r2SCAN predicts that an In atom (bonded to 5 O; 3.56 Å from the defect) at an O vacancy holding one H (charge +1; as H on metal; the missing O was bonded to 3 In; nearest metals In at 1.7 Å, In at 2.0 Å, In at 3.3 Å, Zn at 3.5 Å and In at 3.6 Å) in non-crystalline In-Zn oxide of metal composition In:Zn = 2:1 (remark: such values missed their lab check, which had only other elements; a learned potential made the glass; includes a lasting rearrangement of the glass; the sign means little, as η is near 1) has a ¹¹⁵In C_Q of 158 MHz and a η (EFG) of 0.96.

HSE06 on r2SCAN geometries predicts that an In atom (bonded to 5 O; to 6 O without the defect; 3.51 Å from the defect) at interstitial H (charge -1; as a hydroxyl; nearest metals In at 2.5 Å, In at 2.6 Å, In at 2.7 Å, Ga at 2.8 Å and Ga at 3.1 Å) in amorphous In-Ga oxide (In:Ga = 2:1) (remark: such values missed their lab check, which had only other elements; a learned potential made the glass; metals trap two of the electrons, and in HSE06 such forms are almost never as stable as charge +1; includes a lasting rearrangement of the glass) has a ¹¹⁵In C_Q of 179 MHz.

r2SCAN predicts that an In atom (bonded to 5 O; 2.52 Å from the defect) at an O vacancy holding two H (charge +2; as one H on metal and a hydroxyl; the missing O was bonded to 2 In and 1 Zn; nearest metals Zn at 1.8 Å, In at 2.2 Å, In at 2.5 Å, In at 3.4 Å and In at 3.4 Å) in non-crystalline In-Zn oxide of metal composition In:Zn = 5:1 (remark: such values missed their lab check, which had only other elements; a learned potential made the glass) has a ¹¹⁵In C_Q of -262 MHz and a η (EFG) of 0.34.